Calculated properties

r2SCAN+D3(BJ) predicts that yttrium dodecaboride (Fm-3m) (constrained to the UB12 lattice) has a N(E) within ~0.4 eV of E_F of 0.071 states/eV per atom. LDA gives WOBr2I2 (P-1) a N(E) within ~0.4 eV of E_F of 0.299 states/eV per atom. LAK gives Nb2Sn3Te10 (P-3m1) a N(E) within ~0.4 eV of E_F of 0.465 states/eV per atom. rVV10 predicts that C8H6P2O2Te4 (P-1) (under 1.5 GPa pressure) has a N(E) within ~0.4 eV of E_F of 0.120 states/eV per atom. GGA-PBEsol predicts that Nb12InAl3 (Pmmm) (+1.5% uniaxial deformation along [010], cell otherwise fixed) (remark: doubtful: the average over energy may be far from the value at the Fermi level itself, and can even change the other way) has a N(E) within ~0.4 eV of E_F of 1.198 states/eV per atom. r²SCAN predicts that Ag5SbO4Se (P4/nmm) (constrained to the Ag5PO4Se lattice) has a N(E) within ~0.4 eV of E_F of 0.074 states/eV per atom. GGA-PBEsol predicts that Sc6AlN7 (I4/mmm) (at 3 GPa) has a N(E) within ~0.4 eV of E_F of 0.035 states/eV per atom. GGA-PBEsol predicts that tungsten disilicide (Pnma) (biaxially strained by -0.8% in the (001) plane) has a N(E) within ~0.4 eV of E_F of 0.106 states/eV per atom, an energy relative to the unstrained structure of 2.593 meV/atom and an average of the two in-plane principal stresses (tension taken as positive) of -3.746 GPa. vdW-DF-C09 predicts that Pd9AgBi2 (P4/mmm) (under 2 GPa pressure) has a N(E) within ~0.4 eV of E_F of 0.646 states/eV per atom. LDA predicts that CuCoSnTe4 (Imma) has a N(E) within ~0.4 eV of E_F of 0.531 states/eV per atom. r2SCAN+rVV10 predicts that InBNSb (P3m1) has a N(E) within ~0.4 eV of E_F of 0.153 states/eV per atom. GGA-PBEsol predicts that spinel MgTi2O4 (-3.6% biaxial (111) strain at constant perpendicular cell length) has a N(E) within ~0.4 eV of E_F of 0.520 states/eV per atom, an energy relative to the unstrained structure of 39.66 meV/atom and an average of the two in-plane principal stresses (tension taken as positive) of -17.30 GPa. HISS predicts that Hf4CN2 (P-1) has a N(E) within ~0.4 eV of E_F of 0.223 states/eV per atom. HSE06 gives UTcC2 (Pnma) (+3% [001]/[100] shear strain) a N(E) within ~0.4 eV of E_F of 0.645 states/eV per atom, an energy relative to the unstrained structure of 2.779 meV/atom and a τ of 2.743 GPa. MGGAC predicts that Nb2TaVSi4Sb4 (I4mm) (constrained to the Nb2TaVGe4Sb4 lattice) has a N(E) within ~0.4 eV of E_F of 0.239 states/eV per atom. r²SCAN predicts that RhCu11 (C2/m) has a N(E) within ~0.4 eV of E_F of 0.372 states/eV per atom, a G_H of 56.74 GPa, a Young's modulus E in the Hill approximation of 153.3 GPa, an isotropic Poisson ratio (VRH) of 0.351, an isotropic aggregate V_P of 5.098 km/s and a transverse acoustic velocity v_T in polycrystalline form of 2.444 km/s. r²SCAN predicts that WMo2CrC4 (Imm2) (Imm2 ordered phase, 44% dissimilar pairs) has a N(E) within ~0.4 eV of E_F of 0.246 states/eV per atom and an energy relative to the ordered Amm2 structure of -0.157 meV/atom. HSEsol predicts that LaMn3O4 (Pm-3n) has a N(E) within ~0.4 eV of E_F of 0.157 states/eV per atom, an electron spin polarization in an energy window around E_F of -42.45 % and a largest atomic spin magnetic moment of 4.123 Bohr magnetons. GGA-PBEsol predicts that Fe2BC3 (Fmm2) has a N(E) within ~0.4 eV of E_F of 0.458 states/eV per atom, an electron spin polarization in an energy window around E_F of -43.07 % and a largest atomic spin magnetic moment of 2.005 Bohr magnetons. MS0 predicts that NbSeS (P-3m1) (P-3m1 ordered phase, 38% dissimilar pairs) has a N(E) within ~0.4 eV of E_F of 0.524 states/eV per atom. r²SCAN predicts that SrCoGaO6 (P-31c) (remark: doubtful: two programs disagree under PBEsol) has a N(E) within ~0.4 eV of E_F of 0.524 states/eV per atom and an electron spin polarization in an energy window around E_F of -99.79 %. r²SCAN gives MgCdY6Si4 (P4/mmm) (constrained to the MgCdY6Al4 lattice) a N(E) within ~0.4 eV of E_F of 0.752 states/eV per atom. r²SCAN gives Nb15Co (Cmmm) ([010] axis strained uniaxially by +1.6%) a N(E) within ~0.4 eV of E_F of 1.125 states/eV per atom, an energy relative to the unstrained structure of 1.145 meV/atom and a uniaxial stress σ (positive in tension) of 1.413 GPa. r2SCAN+rVV10 gives Y3Co7Cu2 (R-3m) (constrained to the Y3Co7Pt2 lattice) a N(E) within ~0.4 eV of E_F of 0.762 states/eV per atom, an electron spin polarization in an energy window around E_F of -47.08 % and a largest atomic spin magnetic moment of 1.699 Bohr magnetons. r²SCAN predicts that FePdB2 (Imma) (spins ferromagnetic) has a N(E) within ~0.4 eV of E_F of 0.424 states/eV per atom, an electron spin polarization in an energy window around E_F of -38.67 % and a largest atomic spin magnetic moment of 1.285 Bohr magnetons. r²SCAN predicts that Hf3ZrC2S2 (P-6m2) (P-6m2 order with 20% unlike pairs) has a N(E) within ~0.4 eV of E_F of 0.201 states/eV per atom and an energy relative to the ordered P3m1 structure of -0.048 meV/atom. GGA-PBEsol gives Co5RuAl6 (Cmmm) a N(E) within ~0.4 eV of E_F of 0.370 states/eV per atom, a G_H of 131.1 GPa, a Young's modulus E in the Hill approximation of 322.2 GPa, an isotropic Poisson ratio (VRH) of 0.229, an isotropic aggregate V_P of 7.487 km/s and a transverse acoustic velocity v_T in polycrystalline form of 4.441 km/s. LDA predicts that AgCuAuI2Br2 (C2) has a N(E) within ~0.4 eV of E_F of 0.834 states/eV per atom. GGA-PBEsol gives Nb4Sn4BiSb3 (I4mm) a N(E) within ~0.4 eV of E_F of 0.330 states/eV per atom. GGA-PBEsol gives Sn8GePb7 (P-4) (-2.4% biaxial (110) strain at constant perpendicular cell length) (remark: doubtful: this method may have relaxed the cell to another structure than the given one) a N(E) within ~0.4 eV of E_F of 0.209 states/eV per atom, an energy relative to the unstrained structure of 10.52 meV/atom and an average of the two in-plane principal stresses (tension taken as positive) of -1.325 GPa. AM05 gives BaCoC2O6 (R-3m) (no spin) a N(E) within ~0.4 eV of E_F of 0.617 states/eV per atom. GGA-PBEsol gives Hf3O (R32) a N(E) within ~0.4 eV of E_F of 0.500 states/eV per atom.